compound & symmetry & system & functional & remark & d_min(Li–X) in bulk, X = any neighboring atom, charge state +1 [Å] & q_Löwdin(Li), bulk, defect charge +1 [e] \\
\hline
cubic GaAs & F-43m & lithium interstitial at the Ga-core Lomer edge dislocation, Burgers vector 1/2⟨110⟩, line along ⟨110⟩, glide plane (001), core structure: 5/7 ring, one defect per 16.0 Å of line & r2SCAN & the crystal between the cell's cores is strongly sheared & 2.50 & 0.76 \\